Calculations on the gas-phase conversion of W(CH₃)₅Cl to W(CH₃)₄Cl₂ via protonolysis by HCl with release of CH₄ with r²SCAN-D4//ωB97X-D3(BJ) (remark: the same calculation in ωB97M-V missed its lab check on transition metals' reaction enthalpies) yield a ΔHr(T = 298 K) of -141.5 kJ mol⁻¹.
With ωB97M-V//ωB97X-D3(BJ), we obtain for the gas-phase conversion of Ru(OH)₂F₃ to Ru(OH)₃F₂ via protonolysis by H₂O with release of HF (remark: this method missed its lab check on transition metals' reaction enthalpies) a ΔHr(T = 298 K) of -23.9 kJ mol⁻¹, a reaction free energy ΔG at 100 °C and 1 bar of -20.5 kJ mol⁻¹, a reaction free energy ΔG at 200 °C and 1 bar of -19.7 kJ mol⁻¹, a reaction free energy ΔG at 300 °C and 1 bar of -19.0 kJ mol⁻¹ and a reaction free energy ΔG at 400 °C and 1 bar of -18.4 kJ mol⁻¹.
With r²SCAN-D4//ωB97X-D3(BJ), we obtain for the homogeneous gas reaction in which VCl₄ and SiH(CH₃)₃ swap ligands to yield VHCl₃ and SiCl(CH₃)₃ (remark: not checked against measurements) a ΔHr(T = 298 K) of 33.1 kJ mol⁻¹.
Calculations on the gas-phase silylation InCl3 + Si2Cl6 → In(SiCl3)Cl2 + SiCl4 with PBE0-D3(BJ)//ωB97X-D3(BJ) (remark: not checked against measurements) yield a ΔHr(T = 298 K) of -19.7 kJ mol⁻¹.
With PBE0-D3(BJ)//ωB97X-D3(BJ), we obtain for the abstraction reaction Ta(CH₃)₃Cl₂ + CF₃ → Ta(CH₂)(CH₃)₂Cl₂ + CHF₃ in the gas phase (remark: the same calculation in ωB97M-V missed its lab check on transition metals' reaction enthalpies) a ΔHr(T = 298 K) of -32.7 kJ mol⁻¹.
With PW6B95-D3(BJ)//ωB97X-D3(BJ), we obtain for the gas-phase protolysis NbH3Cp2 + CH3OH → NbH2(CH3O)Cp2 + H2 (remark: the same calculation in ωB97M-V missed its lab check on transition metals' reaction enthalpies) a ΔHr(T = 298 K) of -5.6 kJ mol⁻¹.
Calculations on the homogeneous gas reaction in which RuCl₄ and AlI₃ swap ligands to yield RuCl₃I and AlClI₂ with CCSD(T)//ωB97X-D3(BJ) (remark: not checked against measurements; a ground state's spin is unsure) yield a ΔHr(T = 298 K) of -57.1 kJ mol⁻¹.
Calculations on gas-phase protolytic ligand exchange between In(CH₃)₃ and (CH₃)₂NNH₂ forming In(CH₃N(CH₃)NH)(CH₃)₂ and CH₄ with PBE0-D3(BJ)//ωB97X-D3(BJ) yield a ΔHr(T = 298 K) of -48.8 kJ mol⁻¹.
Calculations on the homogeneous gas reaction in which RuOF₄ and AlH(CH₃)₂ swap ligands to yield RuH(O)F₃ and Al(CH₃)₂F with r²SCAN-D4//ωB97X-D3(BJ) (remark: not checked against measurements; a species has a lower, rearranged form) yield a ΔHr(T = 298 K) of -209.8 kJ mol⁻¹.
Calculations on the gas-phase conversion of Sn(CH₃O)₃Cl to Sn(CH₃O)₄ via protonolysis by CH₃OH with release of HCl with ωB97M-V//ωB97X-D3(BJ) yield a ΔHr(T = 298 K) of 64.5 kJ mol⁻¹, a reaction free energy ΔG at 100 °C and 1 bar of 70.3 kJ mol⁻¹, a reaction free energy ΔG at 200 °C and 1 bar of 72.6 kJ mol⁻¹, a reaction free energy ΔG at 300 °C and 1 bar of 74.9 kJ mol⁻¹ and a reaction free energy ΔG at 400 °C and 1 bar of 77.3 kJ mol⁻¹.
Calculations on the gas-phase ligand exchange CoCl2 + Al(C2H5)3 → Co(C2H5)Cl + Al(C2H5)2Cl with r²SCAN-D4//ωB97X-D3(BJ) (remark: not checked against measurements) yield a ΔHr(T = 298 K) of -13.2 kJ mol⁻¹.
With ωB97M-V//ωB97X-D3(BJ), we obtain for the gas-phase reaction CoCp(CO) + Si(OOH)(OSiH3)3 → CoH(OOSi(OSiH3)3)Cp(CO) (second reactant: a molecular model of a hydroperoxide; surface modeled: silica) (remark: not checked against measurements) a ΔHr(T = 298 K) of -14.8 kJ mol⁻¹, a reaction free energy ΔG at 100 °C and 1 bar of 73.5 kJ mol⁻¹, a reaction free energy ΔG at 200 °C and 1 bar of 97.6 kJ mol⁻¹, a reaction free energy ΔG at 300 °C and 1 bar of 121.7 kJ mol⁻¹ and a reaction free energy ΔG at 400 °C and 1 bar of 145.6 kJ mol⁻¹.
Calculations on the gas-phase conversion of Rh(NH₂)₃F₃ to Rh(NH₂)₄F₂ via protonolysis by NH₃ with release of HF with PBE0-D3(BJ)//ωB97X-D3(BJ) (remark: the same calculation in ωB97M-V missed its lab check on transition metals' reaction enthalpies; spin-contaminated) yield a ΔHr(T = 298 K) of -12.6 kJ mol⁻¹.
With PW6B95-D3(BJ)//ωB97X-D3(BJ), we obtain for the gas-phase reaction Ir(hfac)(CO) + Si₂H₆ → Ir(SiH₃)₂(hfac)(CO) (hfac: hexafluoroacetylacetonate) (remark: the same calculation in ωB97M-V missed its lab check on transition metals' reaction enthalpies) a ΔHr(T = 298 K) of -283.8 kJ mol⁻¹.
With r²SCAN-D4//ωB97X-D3(BJ), we obtain for the gas-phase ligand exchange SnCl2 + AlI3 → SnClI + AlClI2 (remark: not checked against measurements) a ΔHr(T = 298 K) of -25.1 kJ mol⁻¹.
With PW6B95-D3(BJ)//ωB97X-D3(BJ), we obtain for the gas-phase abstraction Rh(MeCp)(chd) + NH2 → Rh(cyclo[CH2CHCHCHCHCH])(MeCp) + NH3 (chd: 1,3-cyclohexadiene) (remark: the same calculation in ωB97M-V missed its lab check on transition metals' reaction enthalpies) a ΔHr(T = 298 K) of -110.9 kJ mol⁻¹.
With CCSD(T)//ωB97X-D3(BJ), we obtain for the gas-phase protolysis Pt(CH3)Cp(OH)2 + H2O → PtCp(OH)3 + CH4 (remark: the same calculation in ωB97M-V missed its lab check on transition metals' reaction enthalpies) a ΔHr(T = 298 K) of 32.4 kJ mol⁻¹.
Calculations on the gas-phase protolysis W(CH3O)F5 + CH3OH → W(CH3O)2F4 + HF with r²SCAN-D4//ωB97X-D3(BJ) (remark: the same calculation in ωB97M-V missed its lab check on transition metals' reaction enthalpies) yield a ΔHr(T = 298 K) of -5.5 kJ mol⁻¹.
With ωB97M-V//ωB97X-D3(BJ), we obtain for the gas-phase conversion of BCl₃ to BBrCl₂ via protonolysis by HBr with release of HCl a ΔHr(T = 298 K) of 12.4 kJ mol⁻¹, a reaction free energy ΔG at 100 °C and 1 bar of 9.1 kJ mol⁻¹, a reaction free energy ΔG at 200 °C and 1 bar of 8.2 kJ mol⁻¹, a reaction free energy ΔG at 300 °C and 1 bar of 7.3 kJ mol⁻¹ and a reaction free energy ΔG at 400 °C and 1 bar of 6.3 kJ mol⁻¹.
Calculations on the gas-phase conversion of WH₃(O)F to WH₄(O) via protonolysis by H₂ with release of HF with PW6B95-D3(BJ)//ωB97X-D3(BJ) (remark: the same calculation in ωB97M-V missed its lab check on transition metals' reaction enthalpies) yield a ΔHr(T = 298 K) of 188.0 kJ mol⁻¹.
With CCSD(T)//ωB97X-D3(BJ), we obtain for the vapor-phase conversion of RhH(CO)₃ into RhH(C₂H₅)I(CO)₃ via CH₃CH₂I oxidative addition (remark: the same calculation in ωB97M-V missed its lab check on transition metals' reaction enthalpies) a ΔHr(T = 298 K) of -68.6 kJ mol⁻¹.
With ωB97M-V//ωB97X-D3(BJ), we obtain for the gas-phase ligand exchange Pt(CH3)3Cp + SiH3N(CH3)2 → Pt(N(CH3)2)(CH3)2Cp + SiH3CH3 (remark: not checked against measurements) a ΔHr(T = 298 K) of 71.4 kJ mol⁻¹, a reaction free energy ΔG at 100 °C and 1 bar of 89.7 kJ mol⁻¹, a reaction free energy ΔG at 200 °C and 1 bar of 93.8 kJ mol⁻¹, a reaction free energy ΔG at 300 °C and 1 bar of 97.7 kJ mol⁻¹ and a reaction free energy ΔG at 400 °C and 1 bar of 101.4 kJ mol⁻¹.
With CCSD(T)//ωB97X-D3(BJ), we obtain for the formation of CrO(OH)Cl₂I from CrO₂Cl₂ and HI via gas-phase addition (remark: not checked against measurements; hybrids probably favor this open-shell state too much) a ΔHr(T = 298 K) of -0.4 kJ mol⁻¹.
With r²SCAN-D4//ωB97X-D3(BJ), we obtain for the insertion MoI₄(g) + SiCl₂(g) → Mo(SiCl₂I)I₃(g) (remark: the same calculation in ωB97M-V missed its lab check on transition metals' reaction enthalpies; the bond is only partly broken in the product) a ΔHr(T = 298 K) of -120.7 kJ mol⁻¹.